When Ag1 As1 Ca1 O4 in No. 62 is calculated with HSE06, the calculated band gap E<sub>g</sub> is 3.47 eV.

When chromium orthophosphate in No. 62 is calculated with r2SCAN, the calculated band gap E<sub>g</sub> is 2.53 eV.

We ran HSE06 on B3 Gd2 Li1 O10 Si1 in No. 2 and found that its calculated band gap E<sub>g</sub> is 6.74 eV.

We ran HSE06 on CaBeF4 in I41/amd and found that its calculated band gap E<sub>g</sub> is 10.37 eV.